Compound & Symmetry & System & Method & Remark & Result \\
\hline
hexagonal BN & - & H-O pair (H(i)–O(N)), at the measured lattice, charge 0, atom: O with 3 B at 1.43 to 1.72 Å, part of the defect & PBEsol ΔSCF on r2SCAN geometries & such values missed their lab check & O 1s binding energy minus that of oxygen substituting for nitrogen in charge state +1 -2.42 eV \\
Mo3Si & Pm-3n & Cr3Si-type structure, in tension along [111], other stresses relaxed & DFT-r2SCAN & - & d_min(Mo–Si) at peak stress (neighbor pairs of the unstrained lattice) 2.64 Å; length of the longest original Mo–Si bond at the stress maximum 3.03 Å; minimum Mo–Mo distance at maximum stress among atoms that are neighbors in the unstrained crystal 2.54 Å; maximum Mo-Mo distance at maximum stress among pairs that are neighbors at zero strain 2.54 Å \\